Calculated properties

- Nb5Cu2 [#139]: PBEsol bulk elastic modulus 178 GPa